Calculated properties

* bare (10-10) surface of AlN, ordered monolayer of the thiol C11H24OS (R-SH → RS* + H*, R = 11-hydroxyundecyl, H* on a surface anion), 4.32 × 10¹⁴ molecules/cm², 2 per cell: rev-vdW-DF2 number of tail bonds in the gauche conformation 0 per cell, average number of bonds to the surface 1.5 per molecule, avg. bond length, adsorbate S to substrate Al 2.39 Å
* clean β-Mo2N (001) surface, ordered monolayer of the carboxylic acid C9H18O2 (R-COOH → RCOO* + ½ H2, R = octyl), 3.69 × 10¹⁴ molecules/cm², 2 per cell: rev-vdW-DF2 (remark: r2SCAN+rVV10's magnetism here may be an artefact) number of tail bonds in the gauche conformation 0 per cell, average number of bonds to the surface 2 per molecule, avg. bond length, adsorbate O to substrate Mo 2.12 Å
* bare tetragonal SrTiO3(001), TiO2-ended, ordered monolayer of the phosphonic acid C18H39O3P (R-PO(OH)2 → RPO3H* + H*, R = octadecyl, H* on a surface anion), 3.3 × 10¹⁴ molecules/cm², 1 per cell: rev-vdW-DF2 number of tail bonds in the gauche conformation 0 per cell, average number of bonds to the surface 2 per molecule, avg. bond length, adsorbate O to substrate Ti 2.00 Å
* clean α-Al2O3(0001) surface, ordered monolayer of the carboxylic acid C12H25NO2 (R-COOH → RCOO* + H*, R = 11-aminoundecyl, H* on a surface anion), 5.11 × 10¹⁴ molecules/cm², 1 per cell: rev-vdW-DF2 number of tail bonds in the gauche conformation 0 per cell, average number of bonds to the surface 1 per molecule, bond distance between the adsorbate O and the surface Al 1.79 Å